We ran HSE06-D3(BJ) on r2SCAN+rVV10 geometries on a parallel bilayer of boron phosphide on WS2 in AbA Ca stacking (site letters run upward, cations lowercase and anions uppercase, layers constrained to equal in-plane lattice constants) (remark: not checked against measurements; sensitive to the layer spacing, which this method didn't relax) and found that its energy relative to AbA Bc stacking is 52.92 meV per unit cell.